Computed values

compound  space group  method  a [Å]  b-axis lattice constant [Å]  c-axis length [Å]
ordered AlP0.2Sb0.8  No. 8  r2SCAN  7.377  21.37  4.263